First-principles data

We ran HSE06 hybrid DFT on a (100) slab of La2AlSi [P21/m, no. 11] (17.5 Å slab) (remark: doubtful: it includes the strain energy of another functional's geometry) and found that its surface energy is 1.15 J/m².
When a (010) slab of CaScNi2Al4 [Amm2, no. 38] (4.0 Å slab) is calculated with r2SCAN meta-GGA, the surface energy is 1.57 J/m².
When a (10-10) slab of Au5CuSn6 [P-31m, no. 162] (6.4 Å slab) is calculated with DFT-LDA, the surface energy is 1.08 J/m².
We ran HSE03 on a (101) slab of tetragonal U3Si (9.7 Å slab) (remark: doubtful: it includes the strain energy of another functional's geometry) and found that its surface energy is 1.78 J/m².
We ran CHGNet 0.3.0 (machine-learned potential) on the (10-10) surface of Ti2Ge [P-62m] (11.9 Å film) and found that its surface energy is 1.32 J/m².
We ran DFT (PBEsol) on a (110) slab of Co4Pt [I4/m, no. 87] (12.0 Å slab) and found that its surface energy is 2.91 J/m².
We ran mBEEF on the (001) surface of KTlCl4 [I41/a] (3.8 Å film) (remark: doubtful: it includes the strain energy of another functional's geometry) and found that its surface energy is 0.12 J/m².
We ran DFT-LDA on a (001) slab of CoPSe [P213, no. 198] (5.5 Å slab) (remark: doubtful: it includes the strain energy of another functional's geometry) and found that its surface energy is 0.66 J/m².
When the (110) surface of Nb3SiN [Cmcm] (12.5 Å film) is calculated with optB88-vdW (remark: doubtful: it includes the strain energy of another functional's geometry), the surface energy is 2.53 J/m².
We ran HISS on a (100) slab of ScZr2Zn5 [I4/mmm, no. 139] (8.9 Å slab) (remark: doubtful: it includes the strain energy of another functional's geometry) and found that its surface energy is 1.63 J/m².
When a (11-20) slab of Ba2AuO2I [R-3m, no. 166] (8.7 Å slab) is calculated with r2SCAN meta-GGA, the surface energy is 0.44 J/m².
When a (100) slab of YCo2Ga2 [I4/mmm, no. 139] (8.0 Å slab) is calculated with DFT-LDA (remark: doubtful: it includes the strain energy of another functional's geometry), the surface energy is 1.99 J/m².